The F_O-v_O associate in monoclinic HfO₂ (on O bonded to 4 Hf at 2.20 Å on average and O bonded to 3 Hf at 2.08 Å on average, magnetization 1 μB per cell at charge 0 and 0 μB per cell at charge -1) was studied in DFT-r2SCAN (remark: such barriers missed their lab check, and real ones can be far lower), where its classical electron capture barrier at charge 0 from the configuration coordinate diagram equals 0.11 eV and its Marcus barrier for conduction-band electron capture by the 0 charge state equals 0.11 eV.
Interstitial H in monoclinic ZrO2 [P21/c] (net spin 1 μB at charge 0 and 0 μB at charge -1, in a metastable form at charge 0) was studied in HISS (remark: one charge is never the lowest (negative U); one vibration describes it poorly; such barriers missed their lab check, and real ones can be far lower), where its classical electron capture barrier at charge 0 from the configuration coordinate diagram equals 0.18 eV and its Marcus barrier for conduction-band electron capture by the 0 charge state equals 0.14 eV.
A S_O center in InGaZnO₄ [P2/m] (ordered cation arrangement, at the O site with 2 Ga and 2 Zn nearest neighbours, mean distance 1.99 Å, net magnetization 1 μB in charge state +3 and 0 μB in charge state +2, metastable structure in charge state +3) was studied in DFT-r2SCAN (remark: one charge is never the lowest (negative U); an unsure charge correction; one charge would lose its carrier to a band; such barriers missed their lab check, and real ones can be far lower), where its classical electron capture barrier at charge +3 from the configuration coordinate diagram equals 1.14 eV and its classical hole trapping barrier from configuration-coordinate potential energy curves, defect charge +2 before capture equals 0.57 eV.
A Pt_Si center in beta-Si₃N₄ (total magnetic moment 0 μB for q = -2 and 1 μB for q = -3) was studied in DD-r²SCAN (remark: the spin is unsure; such barriers missed their lab check, and real ones can be far lower), where its classical electron capture barrier at charge -2 from the configuration coordinate diagram equals 1.95 eV, its Marcus barrier for conduction-band electron capture by the -2 charge state equals 0.49 eV and its Eb (Marcus), hole capture, q = -3 equals 1.88 eV.
A Pt_Ga center in zincblende GaAs (total magnetic moment 0 μB for q = -1 and 1 μB for q = -2) was studied in HISS (remark: the spin is unsure; a lower electronic state was found; the carrier changes its orbital on the way; such barriers missed their lab check, and real ones can be far lower), where its classical electron capture barrier at charge -1 from the configuration coordinate diagram equals 0.09 eV and its Marcus barrier for conduction-band electron capture by the -1 charge state equals 0.03 eV.
Within DFT-HSE06, a Wᵢ center in alpha-GaN (total magnetic moment 1 μB for q = +5 and 0 μB for q = +4) (remark: an unsure charge correction; from an extrapolated curve; such barriers missed their lab check, and real ones can be far lower) is found to have a classical electron capture barrier at charge +5 from the configuration coordinate diagram of 2.37 eV.
A W_Ga center in β-Ga₂O₃ (at the Ga site with 6 O neighbors (average distance 2.00 Å), spin moment 0 μB in the +3 charge state and 1 μB in the +2 charge state) was studied in DFT-HSE06 (remark: from an extrapolated curve; such barriers missed their lab check, and real ones can be far lower), where its classical electron capture barrier at charge +3 from the configuration coordinate diagram equals 0.30 eV.
A Pt_Hf center in ordered Hf₀.₅Zr₀.₅O₂ [Pc] (total magnetic moment 0 μB for q = 0 and 1 μB for q = -1) was studied in HISS (remark: the host also self-traps holes; such barriers missed their lab check, and real ones can be far lower), where its classical hole trapping barrier from configuration-coordinate potential energy curves, defect charge -1 before capture equals 0.97 eV and its Eb (Marcus), hole capture, q = -1 equals 0.29 eV.
Within HISS, a Cu_Si center in 4H-SiC (Si(h) site, total magnetization 1 μ_B (q = -2) and 0 μ_B (q = -3)) (remark: such barriers missed their lab check, and real ones can be far lower) is found to have a classical electron capture barrier at charge -2 from the configuration coordinate diagram of 0.08 eV and a Marcus barrier for conduction-band electron capture by the -2 charge state of 0.08 eV.
Within DFT-HSE06, a Coᵢ center in corundum (Al₂O₃) (total magnetic moment 3 μB for q = +2 and 2 μB for q = +1) (remark: such barriers missed their lab check, and real ones can be far lower) is found to have a classical electron capture barrier at charge +2 from the configuration coordinate diagram of 2.35 eV, a Marcus barrier for conduction-band electron capture by the +2 charge state of 2.15 eV, a classical hole trapping barrier from configuration-coordinate potential energy curves, defect charge +1 before capture of 1.11 eV and an Eb (Marcus), hole capture, q = +1 of 1.09 eV.
Within DFT-r2SCAN, Bi on Si's site next to a vacancy of Si in diamond cubic Si [Fd-3m] (net spin 2 μB at charge +1 and 1 μB at charge 0) (remark: the spin is unsure; may be a broken-symmetry spin state; such barriers missed their lab check, and real ones can be far lower) is found to have a classical hole trapping barrier from configuration-coordinate potential energy curves, defect charge 0 before capture of 0.00 eV and an Eb (Marcus), hole capture, q = 0 of 0.00 eV.
An Oᵢ center in α-quartz SiO₂ (total magnetic moment 1 μB for q = -1 and 0 μB for q = -2, metastable configuration at q = -1) was studied in DFT-r2SCAN (remark: from an extrapolated curve; such barriers missed their lab check, and real ones can be far lower), where its classical hole trapping barrier from configuration-coordinate potential energy curves, defect charge -2 before capture equals 0.92 eV.
A Mn_Ge center in diamond-cubic Ge [Fd-3m] (total magnetic moment 4 μB for q = -1 and 5 μB for q = -2) was studied in DFT-HSE06 (remark: such barriers missed their lab check, and real ones can be far lower), where its classical electron capture barrier at charge -1 from the configuration coordinate diagram equals 0.41 eV, its Marcus barrier for conduction-band electron capture by the -1 charge state equals 0.55 eV and its Eb (Marcus), hole capture, q = -2 equals 0.45 eV.
A v_La center in hexagonal La₂O₃ (total magnetic moment 1 μB for q = 0 and 0 μB for q = -1, metastable configuration at q = 0) was studied in DFT-HSE06 (remark: the same atoms are lower as another defect; the host also self-traps holes; from an extrapolated curve; such barriers missed their lab check, and real ones can be far lower), where its classical hole trapping barrier from configuration-coordinate potential energy curves, defect charge -1 before capture equals 0.04 eV and its Eb (Marcus), hole capture, q = -1 equals 0.05 eV.
A Ge_Al center in w-AlN (total magnetic moment 1 μB for q = 0 and 0 μB for q = -1) was studied in DFT-HSE06 (remark: one charge is never the lowest (negative U); one vibration describes it poorly; such barriers missed their lab check, and real ones can be far lower), where its classical electron capture barrier at charge 0 from the configuration coordinate diagram equals 0.07 eV, its Marcus barrier for conduction-band electron capture by the 0 charge state equals 0.01 eV and its Eb (Marcus), hole capture, q = -1 equals 1.22 eV.
A vacancy of N in Si2N2O [Cmc21] (net spin 1 μB at charge 0 and 0 μB at charge -1) was studied in DD-r²SCAN (remark: the same atoms are lower as another defect; such barriers missed their lab check, and real ones can be far lower), where its classical electron capture barrier at charge 0 from the configuration coordinate diagram equals 1.06 eV, its Marcus barrier for conduction-band electron capture by the 0 charge state equals 0.77 eV and its Eb (Marcus), hole capture, q = -1 equals 1.94 eV.